Calculated properties

1. Cu (Fm-3m, No. 225), Ni_Cu-H_i pair, 108-site supercell: DFT-r2SCAN (remark: not checked against measurements; only an order of magnitude, with no vibrational entropy) log₁₀ K_pair at 100 °C (dilute-limit equilibrium ratio of pair concentration to the product of isolated-solute concentrations, all per host atom) 3.3, log₁₀ K_pair at 400 °C (dilute-limit equilibrium ratio of pair concentration to the product of isolated-solute concentrations, all per host atom) 2.3